| Formula | Space group | System | Functional | Excitation energy of the lowest bright exciton (using the HSE06 band gap) [eV] |
|---|---|---|---|---|
| Rb2ScInO4 | P2/m | gap: HSE06 | the Bethe-Salpeter equation (on r²SCAN's bands, from HSE06's gap) | 4.15 |
| LiNbWO6 | #146 | gap: HSE06 | the Bethe-Salpeter equation (on r²SCAN's bands, from HSE06's gap) | 3.89 |
| BaI2 | R3m | gap: HSE06 | the Bethe-Salpeter equation (on r²SCAN's bands, from HSE06's gap) | 3.54 |
| SrPbBr2F2 | #99 | gap: HSE06 | the Bethe-Salpeter equation (on r²SCAN's bands, from HSE06's gap) | 4.01 |
| RbBH4 | #216 | gap: HSE06 | the Bethe-Salpeter equation (on r²SCAN's bands, from HSE06's gap) | 5.46 |
| AgAlCl4 | #82 | gap: HSE06 | the Bethe-Salpeter equation (on r²SCAN's bands, from HSE06's gap) | 3.81 |
| Rb2(N3)Br | I4/mmm | gap: HSE06 | the Bethe-Salpeter equation (on r²SCAN's bands, from HSE06's gap) | 4.80 |
| BaBC3N3 | #167 | gap: HSE06 | the Bethe-Salpeter equation (on r²SCAN's bands, from HSE06's gap) | 2.51 |